DFT results

SrRu2O6 (P-31m), nitrogen incorporated on the oxygen sublattice, 1 out of 18 by GGA-PBEsol → substitution energy 2.80 eV
La5Ru2Ga (Fmmm), lead incorporated on the gallium sublattice, 1 out of 4 by GGA-PBEsol → substitution energy -0.33 eV
LuAuAl (P31m), hafnium incorporated on the lutetium sublattice, 1 out of 9 by GGA-PBEsol → substitution energy 0.67 eV
Pt3Al (Pm-3m), manganese incorporated on the platinum sublattice, 1 out of 24 by r2SCAN+rVV10 → substitution energy -0.82 eV
wurtzite GaN, titanium incorporated on the gallium sublattice, 1 out of 24 by r²SCAN (remark: doubtful: the run may have ended in a false, metastable or unconverged electronic or spin state) → substitution energy -0.46 eV
Mg5Zn3O8 (P2/m), calcium incorporated on the magnesium sublattice (site 2 of 3), 1 out of 10 by DFT-LDA (remark: doubtful: it includes the strain energy of another functional's geometry) → substitution energy 0.02 eV
Sn3Si13 (Cm), Co substituting for Si (site 5 of 13), 1 in 26 by MACE-MPA-0 (machine-learned potential) → substitution energy 0.72 eV
Ca5Ir3O12 (P-62m), sodium incorporated on the iridium sublattice, 1 out of 6 by r²SCAN → substitution energy 1.69 eV
ScInN2 (Pmc21), zirconium incorporated on the scandium sublattice, 1 out of 8 by DFT-LDA (remark: doubtful: it includes the strain energy of another functional's geometry) → substitution energy 0.85 eV
Cd3Zn4Se7 (R3), indium incorporated on the cadmium sublattice, 1 out of 6 by r2SCAN+D4 (remark: doubtful: it includes the strain energy of another functional's geometry) → substitution energy 1.25 eV
Pd9Ni2Te (P4/mmm), platinum incorporated on the palladium sublattice (site 2 of 4), 1 out of 18 by r²SCAN (remark: doubtful: the cells may be in different spin or electronic states, so their differences needn't come from the stated change) → substitution energy -0.46 eV
Ti6RuAlC4 (P-6m2), Si substituting for Al, 1 in 4 by optB88-vdW (remark: doubtful: it includes the strain energy of another functional's geometry) → substitution energy -0.27 eV
Si3C2Ge (P1), aluminum incorporated on the silicon sublattice (site 1 of 6), 1 out of 12 by GGA-PBEsol → substitution energy -0.21 eV
BaAg2Bi2 (Cmme), indium incorporated on the bismuth sublattice (5-fold site), 1 out of 12 by r²SCAN → substitution energy 0.48 eV
BaAg2GeSe4 (I222), Sn substituting for Ge, 1 in 4 by GGA-PBEsol → substitution energy -0.05 eV
lithium niobate-type ZnGeO3, silicon incorporated on the zinc sublattice, 1 out of 8 by GGA-PBEsol → substitution energy -0.89 eV
In2Si2O7 (C2/m), bismuth incorporated on the indium sublattice, 1 out of 6 by r²SCAN → substitution energy 1.45 eV
L12 PdCu3, lithium incorporated on the palladium sublattice, 1 out of 8 by GGA-PBEsol (remark: doubtful) → substitution energy 0.22 eV
ZrSe2 (P4/nmm), Sb substituting for Se (8-fold site), 1 in 16 by DFT-LDA (remark: doubtful: it includes the strain energy of another functional's geometry) → substitution energy 1.91 eV
Ti2RhCuAl8 (P4/mmm), silicon incorporated on the aluminum sublattice (next to 5 Al, 2 Rh and 2 Ti), 1 out of 16 by BLYP (remark: doubtful: it includes the strain energy of another functional's geometry) → substitution energy 0.20 eV
SrSnO3 (Imma), potassium incorporated on the strontium sublattice, 1 out of 6 by GGA-PBEsol → substitution energy 4.67 eV
chalcopyrite CdSiAs2 (I-42d), Ge substituting for As, 1 in 16 by r2SCAN+D3(BJ) → substitution energy 1.35 eV
Sr2Mg5In3 (C222), barium incorporated on the strontium sublattice, 1 out of 6 by GGA-PBEsol → substitution energy -0.13 eV
Ti2AgAl3 (R-3m), tin incorporated on the aluminum sublattice, 1 out of 12 by GGA-PBEsol → substitution energy 0.65 eV